LAK on r2SCAN geometries gives an In atom (bonded to 5 O; 3.97 Å from the defect) at an O vacancy (charge +2; the missing O was bonded to 1 Ga and 2 Zn; nearest metals Zn at 2.4 Å, Ga at 2.5 Å, Zn at 2.7 Å, Zn at 3.0 Å and Zn at 3.4 Å) in amorphous oxide with a metal composition of In:Ga:Zn = 5:1:3 (remark: such values missed their lab check, which had only other elements; a learned potential made the glass; includes a lasting rearrangement of the glass) a ¹¹⁵In quadrupole coupling C_Q (eQV_zz/h) of 159 MHz.
DD-PBE0 + transition-state theory with r2SCAN prefactors gives oxygen vacancy in low-density amorphous InGaZnO4 (5.53 g/cm³) (mean value over samples) (remark: a learned potential made the glass; not checked against measurements) an activation energy of the defect's diffusivity at charge +2, 100 to 400 °C of 1.42 eV.
rev-vdW-DF2//r2SCAN+rVV10 gives the reaction PCl3 → PCl* + Cl* + Cl* on bare Si(100), with buckled dimers (p(2×2)) (1.18 nm² cell) (remark: not checked against measurements) an energy change of reaction from isolated reactants to adsorbed products of -3.54 eV.
r2SCAN predicts that a Zn atom (bonded to 3 O; to 4 O without the defect; 2.65 Å from the defect) at an O vacancy (charge +2; the missing O was bonded to 4 Zn; nearest metals Zn at 2.1 Å, Zn at 2.5 Å, Zn at 2.6 Å, Zn at 2.7 Å and Zn at 3.7 Å) in a-In-Zn-O (cation ratio In:Zn = 1:5) (remark: such values missed their lab check; a learned potential made the glass; includes a lasting rearrangement of the glass) has a ⁶⁷Zn NQCC (C_Q) of 48.7 MHz and an EFG asymmetry parameter η of 0.13.
r2SCAN-D4//ωB97X-D3(BJ) gives CCl2I → CCl2 + I (gas phase) (remark: not checked against measurements) an energy required to break the bond at T = 0 K of 1.82 eV.
ωB97M-V//ωB97X-D3(BJ) predicts that gaseous Mo(C4H6)(CO)2 (name: (butadiene)dicarbonylmolybdenum) (remark: a ground state's spin is unsure) has an energy of the relaxed cation relative to the cation at the neutral geometry of -0.31 eV.
r2SCAN predicts that wurtzite AlN with Sr on 4.17% of the cation sites and Sn on 4.17% of the cation sites (stress-free, one quasi-random Al44Sr2Sn2N48 cell, uniform polarization reversal through the layered hexagonal structure) (remark: not checked against measurements) has a ΔEsw (switching barrier) of 279.2 meV per formula unit, an E_reversed − E_initial (dopants fixed in place) of 7.7 meV per formula unit and a Psp (half the switching charge along c) of 130.0 μC/cm².
HSE06 gives Tb-doped, O-deficient tetragonal HfO2 (P42/nmc) with Tb on 12.5% of cation sites and compensating vacancies on 3.12% of O sites (σ = 0, single SQS configuration, Hf28Tb4O62) (remark: the same calculation in r2SCAN+rVV10 missed its lab check; the tetragonal cell is distorted, and is tetragonal only on average; the cell is held, and may deform if free) a mean static k value at fixed strain of 37.6, a lowest principal static κ at fixed strain of 28.2, an intermediate principal static dielectric constant at constant strain of 31.4 and a highest principal component of the static clamped-strain permittivity of 53.3.
RPBE//rev-vdW-DF2 gives the loss of one O atom from adsorbed RuO3 to the Ru(0001) surface, leaving RuO2* and O*, at an oxygen precoverage of 9.8 atoms per nm² (A = 1.02 nm²) an Ea from the adsorbed reactant of 0.38 eV, an activation barrier for the back reaction starting from separately adsorbed products of 0.84 eV and a ΔΔE_TS (covered − clean, each vs. gas phase) of 1.82 eV.
PBE0-D3(BJ) predicts that the gas-phase reaction Cr(C6H6)(CO)3 → Cr(C6H6)(CO)2 + CO has a Cr-C bond length to the leaving ligand in the reactant of 1.833 Å, a Wiberg-Mayer bond order to the leaving group (total) of 1.02, a relaxed bond force constant k_relaxed for the bond that dissociates of 296 N/m, a Bader charge of the leaving ligand in the reactant of -0.31 e and an electronic dissociation energy with fragments kept at their geometries in the reactant of 267 kJ/mol.
optB88-vdW//r2SCAN+rVV10 gives the reaction [C2H3O2]* + Hf(NMe2)4 → NMe2* + [C2H3O2]Hf(NMe2)3* (Hf(NMe2)4 = tetrakis(dimethylamido)hafnium) at a full inhibitor layer of acetic acid (bound by AcOH + OH* → C2H3O2* + H2O; 4.1 per nm²) on amorphous MoO3, OH coverage 4.1 nm⁻² (native MoOx model) (supercell area of 1.46 nm²) (remark: not checked against measurements; a lower path may exist; a structure isn't fully relaxed; from a constrained structure, not a true saddle; one patch of a glass that a learned potential made; the reference layer relaxed to a lower form) an ETS − E(separated reactants) of -1.31 eV.
r2SCAN+rVV10 gives monoclinic (P21/c) ZrO2 with Nb on 12.5% of the cation sites and N on 6.25% of the anion sites (stress-free, one quasi-random Zr28Nb4O60N4 cell) a lattice angle β of 99.3 deg and a volume/cation of 34.73 Å^3.
optB88-vdW//r2SCAN+rVV10 predicts that tricarbonyl(trimethylenemethane)ruthenium adsorbed on a full inhibitor layer of butylamine (bound by BuNH2 → C4H10N* + ½ H2; 5.6 per nm²) on bare TiN(100) (1.78 nm² cell) (remark: not checked against measurements; its electronic state is in doubt) has a molecular adsorption energy (negative if bound) of -0.40 eV.
r2SCAN + T-matrix and Boltzmann transport gives an interstitial Al atom in zinc-blende GeSi (ordered cell, defect charge +1, defect density 1e20 cm⁻³, relaxation time approximation at 300 K, scattering by free carriers not included) (remark: this method missed its lab check on dopants that give free carriers; the real, disordered material conducts heat much less well) a frequency below which phonons contribute 50% of κL of 1.7 THz and a mean free path below which phonons carry 50% of the heat of 910 nm.
PBEsol ΔSCF on r2SCAN+rVV10 geometries gives an N atom (bonded to 2 C and Hf; accepting an H bond from O) of intact adsorbed Hf(NEtMe)4 on dried amorphous SiO2, with strained, exposed Si and 1.4 free OH per nm² (coverage 0.69 per nm²) (remark: its lab check passed, but had no case like this; one small patch, and a learned potential made the glass; the surface is metastable, as it has a lower form; at best metastable, as a reacted form is lower) a N 1s binding energy (referenced to the vacuum level of the adsorbate-free surface, calibrated to one measured line) of 403.62 eV.
B2GP-PLYP-D3(BJ)//ωB97X-D3(BJ) predicts that the gas-phase dissociation ZrCl3(NMe2) → ZrCl2(NMe2) + Cl (remark: not checked against measurements) has an energy required to break the bond at T = 0 K of 5.06 eV.
ωB97M-V without VV10//ωB97X-D3(BJ) predicts that gaseous WOF4 (name: tetrafluorooxotungsten) (remark: not checked against measurements) has an α_iso (static, electronic) of 6.35 Å^3.
PBE0-D3(BJ)//ωB97X-D3(BJ) gives the gas-phase dissociation SeMe(NCO) → Se(NCO) + CH3 (remark: not checked against measurements) an energy required to break the bond at T = 0 K of 2.57 eV.
r2SCAN+rVV10 predicts that Fe (single atom) / free-standing pristine 1L 1T-ZrS2 (adatom at its binding site) (remark: this method missed its lab check) has a vertical distance from the sheet midplane of 1.99 Å.
HSE06 predicts that N-decorated O vacancy near the interface of amorphous Al2O3 on amorphous In3GaZn2O8 (0.4 Å into the a-In3GaZn2O8 from interface 1) (remark: one site in one model; the passivant doesn't stay bonded at the defect) has a total spin magnetisation in charge state +2 of 3 Bohr magnetons, an IAO-based partial atomic charge on N at total charge +2 of -0.02 e and a largest atomic Hirshfeld spin population, on N, charge state +2 of 2.53 Bohr magnetons.
LAK ΔSCF on r2SCAN geometries predicts that an O atom (bonded to 3 Hf at 1.97 to 2.08 Å; 4.1 Å into the amorphous HfO2 from the electrode's outer plane) in a stack of amorphous HfO2 between Ti3AlC(001) electrodes (remark: atoms' shifts narrowly missed their lab check; one small model of the interface; the stack's own moments are left out; the shift's zero is unsure by a few tenths of an eV) has an O 1s XPS chemical shift referenced to the average binding energy of amorphous HfO2 sites 3 to 5.5 Å from the metal of -0.26 eV.
HSE06 on r2SCAN geometries predicts that C2/m β-Ga2O3 with 4.17% In-for-Ga substitution (1.6×10²¹ dopants per cm³) (dopants: neutral and periodic, site neighbors: 6 O, lattice: undoped r2SCAN, site symmetry: m, SOC: off) (remark: not checked against measurements) has a VBM energy of the doped crystal relative to the pristine VBM, after alignment at the host cores of -0.011 eV, a valence-band-edge spectral weight after doping of 97 %, a projection of the VBM state onto In of 0.5 %, a CBM shift upon doping, with host-core alignment of 0.012 eV, a Bloch character retained by the conduction band edge of 99 % and a fraction of the conduction band edge state on indium of 3.2 %.
PBE0-D3(BJ) predicts that the gas-phase reaction TeCl(NHMe) → TeCl + NHMe has a Te-N bond length to the leaving ligand in the reactant of 1.963 Å, a Wiberg-Mayer bond order to the leaving group (total) of 1.03, a relaxed bond force constant k_relaxed for the bond that dissociates of 303 N/m, a Bader charge of the leaving ligand in the reactant of -0.38 e and an electronic dissociation energy with fragments kept at their geometries in the reactant of 255 kJ/mol.
r2SCAN+rVV10 gives SiH3(NMe2) adsorbed on bare In0.5Ga0.5As(110) (adsorbed as the whole molecule, 0.69 per square nanometre) (remark: this method missed its lab check; the alloy is an ordered stand-in) an adsorption energy (negative if bound) of -1.02 eV.
r2SCAN + harmonic transition-state theory predicts that diffusion of interstitial P in Mo in Im-3m, #229 (remark: not checked against measurements; the barrier differs much at the rougher settings that chose the path; most of the impurity would be trapped at vacancies, so a measured diffusivity would be lower) has a log10 of the diffusion coefficient in m²/s at 100 °C of -11.8, a log10 of the diffusion coefficient in m²/s at 400 °C of -9.8, a log10 of the diffusion coefficient in m²/s at 800 °C of -8.9, an Arrhenius activation energy Ea of diffusion at 400 °C of 0.33 eV and a log10 D0 (D0 in m²/s, T = 400 °C) of -7.3.
r2SCAN with HSE06 band edges gives an interstitial Mo atom in Ta3N5 in Cmcm, #63 (remark: a lower state may be missing; a further charge may be stable) a q_max (stable charge states) of 6 e and a lower end of the stable charge-state range of 0.00 e.
PBEsol ΔSCF on HSE06 geometries predicts that an N atom (bonded to 3 Si at 1.73 to 1.88 Å; 1.9 Å from the defect's centre; 0.9 Å into the 4H-SiC from the interface) at a Si dangling bond (backed by two C and one N) (charge -1; 0.4 Å into the 4H-SiC from the interface) in a stack of nitrided SiO2 on the (11-20) face of 4H-SiC (remark: atoms' shifts narrowly missed their lab check; one small model of the interface) has a N 1s CEBE (zero at EV of 4H-SiC, scale calibrated to one measured line) of 395.66 eV.
DD-PBE0 + transition-state theory with r2SCAN prefactors gives amorphous indium gallium zinc oxide (In:Ga:Zn = 3:1:2 in atomic ratio) with interstitial hydrogen (simulation cell of 168 atoms, sample ID 6) (remark: a learned potential made the glass; the activation energy is too high, to judge by measurements; the highest saddle's energy is only estimated; corrected for the glass's own relaxation) a log₁₀(D / cm² s⁻¹) in charge state +1 at 100 °C of -16.4, a log₁₀(D / cm² s⁻¹) in charge state +1 at 200 °C of -13.4, a log₁₀(D / cm² s⁻¹) in charge state +1 at 300 °C of -11.4 and a log₁₀(D / cm² s⁻¹) in charge state +1 at 400 °C of -10.1.
LAK on r2SCAN geometries gives a Zn atom (with a share of the trapped electrons; neighbours O at 1.91, 2.12 and 2.13 Å; nearest metal Zn at 2.39 Å; 4.11 Å from the defect) at interstitial H (charge -1; as a hydroxyl; nearest metals Zn at 2.3 Å, Zn at 2.4 Å, Zn at 2.8 Å, Zn at 2.8 Å and In at 2.8 Å) in amorphous oxide with a metal composition of In:Ga:Zn = 5:1:6 (remark: such values missed their lab check; a learned potential made the glass; it may ionize in a larger cell; metals trap two of the electrons, and in HSE06 such forms are almost never as stable as charge +1; includes a lasting rearrangement of the glass) a ⁶⁷Zn NQCC (C_Q) of -23.7 MHz and an EFG asymmetry parameter η of 0.33.
ωB97M-V//ωB97X-D3(BJ) gives the gas-phase ligand exchange MoH2Cp2 + Al(C2H5)3 → MoH(C2H5)Cp2 + AlH(C2H5)2 a κ_Eck at 100 °C for the highest-lying TS of 1.2, a κ_Eck at 200 °C for the highest-lying TS of 1.1, a κ_Eck at 300 °C for the highest-lying TS of 1.1 and a κ_Eck at 400 °C for the highest-lying TS of 1.1.
rev-vdW-DF2 predicts that an ordered monolayer of the thiol C6H5F9S (R-SH → RS* + H*, R = 1H,1H,2H,2H-perfluorohexyl, H* on a surface anion) on bare (-111)-oriented monoclinic HfO2 surface (3.44 × 10¹⁴ molecules/cm², 3 per cell) (remark: this kind of calculation missed its lab check; such tilts were far too large; protons moved, so the layer isn't quite the equation's product) has a mean θ_tilt (tail axis to surface normal) of 34.3 deg.
PW6B95-D3(BJ)//ωB97X-D3(BJ) gives the formation of PtH(NH2)Cl2(CO)2 from PtCl2(CO)2 and NH3 by gas-phase oxidative addition (remark: the same calculation in ωB97M-V missed its lab check on transition metals' reaction enthalpies) a ΔrH(298 K) of 174.8 kJ/mol.